Calculated properties

Calculations on YbCuSb (P6_3/mmc) with r2SCAN yield an ε_2^inter(0.5 eV) of 19, an ε_2^inter(0.75 eV) of 18, an ε_2^inter(1 eV) of 13, an ε_2^inter(1.25 eV) of 5.2, an ε_2^inter(1.5 eV) of 4.0 and an ε_2^inter(2 eV) of 21.
With r2SCAN, we obtain for TiCuGaGe (P4/nmm) an ε_2^inter(3 eV) of 16 and an ε_2^inter(5 eV) of 9.2.
With r2SCAN, we obtain for Sc6IrGa5 (Cmmm) an ε_2^inter(3 eV) of 15 and an ε_2^inter(5 eV) of 8.8.
With r2SCAN+rVV10, we obtain for Tl2InSe3 (C2/c) an ε_2^inter(3 eV) of 9.4 and an ε_2^inter(5 eV) of 8.4.
Calculations on Ni4Au2Sn7 (C2/m) with r2SCAN yield an ε_2^inter(3 eV) of 16 and an ε_2^inter(5 eV) of 7.0.
Calculations on Ti3Ga2Al3 (Pmmm) with r2SCAN yield an ε_2^inter(3 eV) of 14 and an ε_2^inter(5 eV) of 15.
Calculations on Ni2CuZn (P4/mmm) with r2SCAN yield an ε_2^inter(3 eV) of 11 and an ε_2^inter(5 eV) of 6.0.
With r2SCAN, we obtain for TaNbCo (Fmmm) an ε_2^inter(0.5 eV) of 110, an ε_2^inter(0.75 eV) of 69, an ε_2^inter(1 eV) of 54, an ε_2^inter(1.25 eV) of 47, an ε_2^inter(1.5 eV) of 42 and an ε_2^inter(2 eV) of 29.
With r2SCAN, we obtain for ScTaB4 (P6/mmm) an ε_2^inter(0.5 eV) of 17, an ε_2^inter(0.75 eV) of 25, an ε_2^inter(1 eV) of 31, an ε_2^inter(1.25 eV) of 29, an ε_2^inter(1.5 eV) of 26 and an ε_2^inter(2 eV) of 22.
Calculations on Ca2Cu3Ga6 (P-62m) with r2SCAN yield an ε_2^inter(3 eV) of 11 and an ε_2^inter(5 eV) of 5.2.
Calculations on AuSn4Se2S (P2/m) with r2SCAN+rVV10 yield an ε_2^inter(0.5 eV) of 57, an ε_2^inter(0.75 eV) of 40, an ε_2^inter(1 eV) of 33, an ε_2^inter(1.25 eV) of 36, an ε_2^inter(1.5 eV) of 31 and an ε_2^inter(2 eV) of 23.
With r2SCAN, we obtain for LaCu2Ga (P6_3/mmc) an ε_2^inter(3 eV) of 7.8 and an ε_2^inter(5 eV) of 6.1.